Computed values

| crystal | case | functional | remark | result |
|---|---|---|---|---|
| amorphous Ga-Zn oxide (Ga:Zn = 2:1) | O atom (bonded to 3 Ga; 2.55 Å from the defect) at an O vacancy holding one H (charge -1; as H on metal; the missing O was bonded to 2 Ga and 1 Zn; nearest metals Zn at 1.8 Å, Ga at 1.8 Å, Ga at 2.4 Å, Ga at 3.0 Å and Ga at 3.2 Å) | LAK on r2SCAN geometries | such values missed their lab check; a learned potential made the glass; it may ionize in a larger cell; metals trap two of the electrons | ¹⁷O C_Q 3.86 MHz |
| amorphous oxide with a metal composition of In:Ga:Zn = 3:1:1 | O atom (bonded to 1 In and 2 Ga; 2.73 Å from the defect) at an O vacancy with one H 3.4 Å away (charge -1; as H on metal; the missing O was bonded to 2 In, 1 Ga and 1 Zn; the metals nearest to the vacant site are In at 1.9 Å, In at 1.9 Å, In at 2.5 Å, Zn at 2.5 Å and Ga at 3.3 Å) | r2SCAN meta-GGA | such values missed their lab check; a learned potential made the glass; metals trap two of the electrons, and in HSE06 such forms are almost never as stable as charge +1 | ¹⁷O C_Q 5.09 MHz; asymmetry η<sub>Q</sub> of the quadrupole coupling tensor 0.64 |
| amorphous In-Ga-O with In:Ga = 1:1 | O atom (bonded to 3 In and 1 Ga; 3.33 Å from the defect) at an O vacancy holding two H (charge +2; as one H on metal and a hydroxyl; the missing O was bonded to 3 Ga; nearest metals Ga at 1.9 Å, Ga at 2.0 Å, Ga at 2.4 Å, In at 3.3 Å and Ga at 3.3 Å) | HSE06 on r2SCAN geometries | such values missed their lab check; a learned potential made the glass | ¹⁷O C_Q -2.49 MHz |
| amorphous In-Ga-O with In:Ga = 1:5 | O atom (bonded to 1 In and 3 Ga at 1.86 to 2.39 Å), defect-free quenched configuration #4 | r2SCAN with semicore states | such values missed their lab check; a learned potential made the glass | ¹⁷O C_Q 3.69 MHz |
| amorphous Ga-Zn-O with Ga:Zn = 1:5 | O atom (bonded to 1 Ga and 3 Zn at 1.87 to 2.08 Å), defect-free quenched configuration #6 | LAK on r2SCAN geometries | such values missed their lab check; a learned potential made the glass | ¹⁷O C_Q -2.78 MHz |
| amorphous Ga-Zn-O with Ga:Zn = 5:1 | O atom (bonded to 2 Ga and 1 Zn; 3.33 Å from the defect) at an O vacancy holding one H (charge -1; as H on metal; the missing O was bonded to 3 Ga; nearest metals Ga at 1.9 Å, Ga at 2.0 Å, Ga at 2.5 Å, Ga at 2.9 Å and Zn at 3.0 Å) | LAK on r2SCAN geometries | such values missed their lab check; a learned potential made the glass; metals trap two of the electrons; includes a lasting rearrangement of the glass | ¹⁷O C_Q 5.23 MHz |
| amorphous In-Zn-O with In:Zn = 1:3 | O atom (bonded to 1 In and 3 Zn; 3.14 Å from the defect) at an O vacancy holding one H (charge -1; as H on metal; the missing O was bonded to 1 In and 3 Zn; nearest metals In at 1.7 Å, Zn at 1.9 Å, Zn at 2.0 Å, Zn at 2.2 Å and Zn at 3.1 Å) | LAK on r2SCAN geometries | such values missed their lab check; a learned potential made the glass; it may ionize in a larger cell; metals trap two of the electrons, and in HSE06 such forms are almost never as stable as charge +1 | ¹⁷O C_Q -2.29 MHz |
| amorphous Ga-Zn-O with Ga:Zn = 1:2 | O atom (bonded to 1 Ga and 2 Zn; 3.71 Å from the defect) at interstitial H (charge -1; as a hydroxyl; nearest metals Ga at 2.5 Å, Zn at 2.6 Å, Ga at 2.7 Å, Zn at 2.7 Å and Zn at 2.7 Å) | HSE06 on r2SCAN geometries | such values missed their lab check; a learned potential made the glass; metals trap two of the electrons, and in HSE06 such forms are almost never as stable as charge +1 | ¹⁷O C_Q -5.71 MHz |
| amorphous In-Zn-O with In:Zn = 1:5 | O atom (bonded to 5 Zn; to 4 Zn without the defect; 2.98 Å from the defect) at an O vacancy (charge +2; the missing O was bonded to 4 Zn; nearest metals Zn at 2.1 Å, Zn at 2.4 Å, Zn at 2.5 Å, Zn at 3.1 Å and Zn at 3.2 Å) | HSE06 on r2SCAN geometries | such values missed their lab check; a learned potential made the glass; includes a lasting rearrangement of the glass | ¹⁷O C_Q -1.30 MHz |
| amorphous In-Zn-O with In:Zn = 5:1 | O atom (bonded to 3 In; to 4 In without the defect; 3.45 Å from the defect) at an O vacancy holding one H (charge +1; as H on metal; the missing O was bonded to 2 In and 1 Zn; nearest metals Zn at 1.9 Å, In at 2.2 Å, In at 2.5 Å, Zn at 3.2 Å and In at 3.2 Å) | r2SCAN meta-GGA | such values missed their lab check; a learned potential made the glass | ¹⁷O C_Q 4.61 MHz; asymmetry η<sub>Q</sub> of the quadrupole coupling tensor 0.21 |
| amorphous Ga2O3 | O atom (bonded to 3 Ga; 3.75 Å from the defect) at an O vacancy (charge +2; the missing O was bonded to 3 Ga; nearest metals Ga at 1.9 Å, Ga at 2.1 Å, Ga at 2.4 Å, Ga at 3.5 Å and Ga at 3.5 Å) | HSE06 on r2SCAN geometries | such values missed their lab check; a learned potential made the glass | ¹⁷O C_Q 5.55 MHz |
| amorphous In-Zn-O with In:Zn = 2:1 | O atom (bonded to 4 In at 2.15 to 2.30 Å), defect-free quenched configuration #8 | r2SCAN with semicore states | such values missed their lab check; a learned potential made the glass; the sign means little, as η is near 1 | ¹⁷O C_Q -2.20 MHz |
| amorphous In-Zn oxide (In:Zn = 1:1) | O atom (bonded to 2 In and 1 Zn; 3.63 Å from the defect) at an O vacancy holding one H (charge +1; as H on metal; the missing O was bonded to 3 In; nearest metals In at 1.9 Å, In at 2.3 Å, In at 2.6 Å, Zn at 3.3 Å and Zn at 3.3 Å) | HSE06 on r2SCAN geometries | such values missed their lab check; a learned potential made the glass; includes a lasting rearrangement of the glass | ¹⁷O C_Q 3.73 MHz |
| amorphous In-Ga-O with In:Ga = 2:1 | O atom (bonded to 3 In and 1 Ga; 2.53 Å from the defect) at an O vacancy holding one H (charge -1; as H on metal; the missing O was bonded to 2 In and 1 Ga; nearest metals Ga at 1.9 Å, In at 2.1 Å, In at 2.3 Å, In at 3.2 Å and Ga at 3.3 Å) | LAK on r2SCAN geometries | such values missed their lab check; a learned potential made the glass; metals trap two of the electrons, and in HSE06 such forms are almost never as stable as charge +1 | ¹⁷O C_Q 2.26 MHz |
| amorphous oxide with a metal composition of In:Ga:Zn = 2:1:1 | O atom (bonded to 3 In and 1 Ga; 3.88 Å from the defect) at interstitial H (charge +1; as a hydroxyl; nearest metals In at 2.5 Å, In at 2.5 Å, Ga at 2.5 Å, Ga at 2.5 Å and In at 2.9 Å) | HSE06 on r2SCAN geometries | such values missed their lab check; a learned potential made the glass | ¹⁷O C_Q 1.50 MHz |
| amorphous In-Ga-Zn oxide (In:Ga:Zn = 10:1:1) | O atom (bonded to 3 In and 1 Zn at 2.09 to 2.27 Å), defect-free, quenched sample 7 | LAK on r2SCAN geometries | such values missed their lab check; a learned potential made the glass | ¹⁷O C_Q -2.93 MHz |
| amorphous oxide with a metal composition of In:Ga:Zn = 2:1:3 | O atom (bonded to 3 In and 1 Zn at 1.99 to 2.21 Å) (the higher in coupling of 2 such), defect-free quenched configuration #5 | r2SCAN with semicore states | such values missed their lab check; a learned potential made the glass | ¹⁷O C_Q 0.82 MHz |
| amorphous oxide with a metal composition of In:Ga:Zn = 4:1:1 | O atom (bonded to 2 In and 1 Ga; 3.08 Å from the defect) at an O vacancy holding one H (charge +1; as H on metal; the missing O was bonded to 3 In; nearest metals In at 2.1 Å, In at 2.3 Å, In at 2.5 Å, In at 3.1 Å and In at 3.2 Å) | r2SCAN meta-GGA | such values missed their lab check; a learned potential made the glass | ¹⁷O C_Q 6.07 MHz; asymmetry η<sub>Q</sub> of the quadrupole coupling tensor 0.15 |
| amorphous In-Ga-O with In:Ga = 1:2 | O atom (bonded to 2 In and 1 Ga; 3.88 Å from the defect) at an O vacancy holding one H (charge -1; as H on metal; the missing O was bonded to 3 Ga; nearest metals Ga at 1.6 Å, In at 2.2 Å, Ga at 2.3 Å, Ga at 2.9 Å and Ga at 3.4 Å) | HSE06 on r2SCAN geometries | such values missed their lab check; a learned potential made the glass; metals trap two of the electrons, and in HSE06 such forms are almost never as stable as charge +1 | ¹⁷O C_Q 6.19 MHz |
| low-density amorphous structure of InGaZnO<sub>4</sub> at 4.75 grams per cubic centimetre | O atom (bonded to 1 In, 1 Ga and 1 Zn; 3.79 Å from the defect) at an O vacancy with one H 4.1 Å away (charge +1; as H on metal; the missing O was bonded to 2 Ga and 1 Zn; the metals nearest to the vacant site are Zn at 2.0 Å, Ga at 2.5 Å, Ga at 3.3 Å, In at 3.6 Å and In at 3.7 Å) | r2SCAN meta-GGA | such values missed their lab check; a learned potential made the glass; includes a lasting rearrangement of the glass | ¹⁷O C_Q 3.67 MHz; asymmetry η<sub>Q</sub> of the quadrupole coupling tensor 0.53 |
| amorphous In-Zn-O with In:Zn = 1:2 | O atom (bonded to 2 In and 2 Zn at 1.92 to 2.21 Å), defect-free quenched configuration #7 | r2SCAN with semicore states | such values missed their lab check; a learned potential made the glass | ¹⁷O C_Q -1.30 MHz |
| amorphous In-Ga oxide (In:Ga = 3:1) | O atom (bonded to 4 In; 3.17 Å from the defect) at interstitial H (charge -1; as a hydroxyl; nearest metals In at 2.3 Å, In at 2.4 Å, In at 2.7 Å, In at 2.9 Å and In at 2.9 Å) | r2SCAN meta-GGA | such values missed their lab check; a learned potential made the glass; metals trap two of the electrons, and in HSE06 such forms are almost never as stable as charge +1 | ¹⁷O C_Q 1.80 MHz; asymmetry η<sub>Q</sub> of the quadrupole coupling tensor 0.75 |
| amorphous oxide with a metal composition of In:Ga:Zn = 2:3:1 | O atom (bonded to 2 In and 1 Ga; 2.74 Å from the defect) at interstitial H (charge +1; as a hydroxyl; nearest metals Ga at 2.5 Å, In at 2.7 Å, In at 2.9 Å, Zn at 3.1 Å and Ga at 3.1 Å) | HSE06 on r2SCAN geometries | such values missed their lab check; a learned potential made the glass | ¹⁷O C_Q -3.66 MHz |
| amorphous In-Ga-Zn oxide (In:Ga:Zn = 1:1:2) | O atom (neighbours Zn at 1.87 Å (which has 3 O), Zn at 1.96 Å (4 O), Zn at 1.97 Å (5 O), In at 2.26 Å (5 O); 2.96 Å from the defect) at an O vacancy (charge +2; the missing O was bonded to 1 Ga and 2 Zn; nearest metals Zn at 2.4 Å, Zn at 2.5 Å, Ga at 3.0 Å, Zn at 3.1 Å and Ga at 3.3 Å) | LAK on r2SCAN geometries | such values missed their lab check; a learned potential made the glass | ¹⁷O C_Q 2.35 MHz; asymmetry η<sub>Q</sub> of the quadrupole coupling tensor 0.56 |